compound, space group, case, functional, remark, result
CsFeAlH6, "P-3m1, trigonal", -, HSE06, -, computed band gap 3.9 eV
Ca2SnO4, "Pbam, orthorhombic", -, r2SCAN+rVV10, -, formation energy -2.8 eV per atom
HgInPb3Bi, P-6, -, LDA, -, formation energy 0.0 eV per atom
Cu2CdP8, "P-1, triclinic", -, r2SCAN+rVV10, -, density 4.02 g/cm³; energy above competing phases 29 meV/atom; cohesive energy 3.59 eV/atom
Ca3HgTi4O12, "P21/m, monoclinic", -, r2SCANh, without LO-TO splitting, highest zone-center phonon frequency 821 cm⁻¹
MgMn4Be10As10, "C2/m, monoclinic", -, MS2, -, largest atomic moment 4.27 μB; magnetisation 0.00 T; lead of parallel spins over the best other order -39 meV per magnetic atom
PbBi2Te4, "R-3m, rhombohedral", "temperature: 600, bands: hse06, carriers: holes, doping: 19", strained cells' stresses (r2SCAN+rVV10), -, "longitudinal modulus, as AMSET was given it 62 GPa"
Cs2BaPbV2O8, P21, -, r²SCAN, -, formation energy -2.5 eV per atom